Computed values

| Compound | Symmetry | Functional | Lowest optical phonon frequency at Γ (imaginary shown as negative) [cm⁻¹] |
|---|---|---|---|
| Co8SnGe | C2/m | MACE-MPA-0 (machine-learned potential) | 77.95 |